Computed values

Mn2Nb8O7 in I4/mmm / r²SCAN / density 7.62 g/cm³ / cohesive energy 6.37 eV/atom / states at Fermi level 0.384 per eV per atom
La2Rh3Bi2 in I2_13 / r²SCAN / density 9.65 g/cm³ / energy above competing phases -28 meV/atom / cohesive energy 4.89 eV/atom / states at Fermi level 0.43 per eV per atom
Bi2Mg10Te7 in Cmc2_1 / r2SCAN+rVV10 / density 4.17 g/cm³ / cohesive energy 2.93 eV/atom
Cu3Co9O16 in P-4m2 / r2SCAN+U / density 6.23 g/cm³ / energy above competing phases 6 meV/atom
SrCaAlNbO6 in R3 / r²SCAN / density 4.97 g/cm³ / energy above competing phases 17 meV/atom / cohesive energy 6.37 eV/atom
HfGeAs2 in P4/nmm / r2SCAN+rVV10 / density 8.93 g/cm³ / energy above competing phases 136 meV/atom / cohesive energy 4.74 eV/atom / states at Fermi level 0.24 per eV per atom
LaTe2 in P4/nmm, no spin / r2SCAN+rVV10 / density 6.86 g/cm³ / cohesive energy 4.72 eV/atom / states at Fermi level 0.189 per eV per atom [measured: LaTe2 (Fe2As structure, P4/nmm): density 6.82 g/cm³]
MgBe6C2N2 in R3m / r²SCAN / density 2.62 g/cm³ / energy above competing phases 93 meV/atom / cohesive energy 5.10 eV/atom
Be4SiN4 in Cm / r²SCAN / density 2.96 g/cm³ / energy above competing phases 41 meV/atom / cohesive energy 5.59 eV/atom
AlO(NO3) in P21/c / r2SCAN+rVV10 / density 2.61 g/cm³ / energy above competing phases 81 meV/atom / cohesive energy 4.77 eV/atom
BaNiTiO4 in I4/mmm / r2SCAN+U / density 6.10 g/cm³ / energy above competing phases 42 meV/atom
TaMn7Ni8As8 in R3m / r²SCAN / density 7.55 g/cm³ / energy above competing phases 37 meV/atom / cohesive energy 4.17 eV/atom / states at Fermi level 0.21 per eV per atom
barium hexafluorosilicate (BaSiF6) in F-43m / r²SCAN / density 3.67 g/cm³ / energy above competing phases 48 meV/atom / cohesive energy 5.29 eV/atom [measured: BaSiF6 (R-3m): density 4.279 g/cm³ (listed as specific gravity)]
tellurium monoxide (TeO) in P2_12_12_1 / r2SCAN+rVV10 / density 6.53 g/cm³ / energy above competing phases 227 meV/atom / cohesive energy 3.29 eV/atom [measured: TeO (amorphous): density 5.68 g/cm³]
Nb7Sb8Te6 in Im-3m / r²SCAN / density 8.07 g/cm³ / energy above competing phases 86 meV/atom / cohesive energy 4.09 eV/atom / states at Fermi level 0.32 per eV per atom
Sn2Ge in R-3m / r²SCAN / density 7.00 g/cm³ / energy above competing phases 240 meV/atom / cohesive energy 3.23 eV/atom / states at Fermi level 0.43 per eV per atom
ZrNbMoN5 in C2/m / r²SCAN / density 5.48 g/cm³ / energy above competing phases 129 meV/atom / cohesive energy 6.13 eV/atom
Ge3MoN3 in C2/c / r²SCAN / density 6.25 g/cm³ / energy above competing phases 76 meV/atom / cohesive energy 4.70 eV/atom / states at Fermi level 0.10 per eV per atom
Mg5Ta3N8 in R-3m / r²SCAN / density 7.78 g/cm³ / energy above competing phases 36 meV/atom / cohesive energy 5.72 eV/atom / states at Fermi level 0.16 per eV per atom
NiPd7 in Fm-3m / r²SCAN / density 11.48 g/cm³ / energy above competing phases 29 meV/atom / states at Fermi level 1.36 per eV per atom
BaCo3(P2O7)2 in P2_1/c / r2SCAN+U / density 4.13 g/cm³ / energy above competing phases -7 meV/atom
Ba2Y2S5 in C2/m / r²SCAN / density 3.87 g/cm³ / energy above competing phases 75 meV/atom / cohesive energy 5.41 eV/atom
BeSi2Sb2 in C2 / r2SCAN+rVV10 / density 4.39 g/cm³ / energy above competing phases 44 meV/atom / cohesive energy 3.78 eV/atom
La2VTe5 in Pm / r2SCAN+rVV10 / density 6.57 g/cm³ / energy above competing phases 74 meV/atom / cohesive energy 4.55 eV/atom / states at Fermi level 0.30 per eV per atom
BaCu2O4 in P4/mnc, spin-restricted / r²SCAN / density 4.94 g/cm³ / cohesive energy 4.42 eV/atom
FeScAlCrTe6 in Cm / r2SCAN+rVV10 / density 5.37 g/cm³ / energy above competing phases 52 meV/atom / cohesive energy 3.75 eV/atom
MgHf3Mo in P3 / r²SCAN / density 10.38 g/cm³ / energy above competing phases 28 meV/atom / cohesive energy 5.31 eV/atom / states at Fermi level 0.56 per eV per atom
CuRuO3 in P-1 / r²SCAN / density 6.73 g/cm³ / energy above competing phases 45 meV/atom / cohesive energy 4.72 eV/atom / states at Fermi level 0.26 per eV per atom
Ti3CrAl2N2 in P6_3/mmc / r²SCAN / density 4.53 g/cm³ / energy above competing phases 115 meV/atom / cohesive energy 5.37 eV/atom / states at Fermi level 0.38 per eV per atom
PtSb2S4 in P4/ncc / r2SCAN+rVV10 / density 5.50 g/cm³ / energy above competing phases 22 meV/atom / cohesive energy 3.79 eV/atom
MnZrGeN3 in C2 / r²SCAN / density 5.97 g/cm³ / energy above competing phases 84 meV/atom / cohesive energy 5.39 eV/atom / states at Fermi level 0.11 per eV per atom
Mn2Al9 in P21/c / r²SCAN / density 3.46 g/cm³ / energy above competing phases 97 meV/atom / cohesive energy 3.60 eV/atom / states at Fermi level 0.44 per eV per atom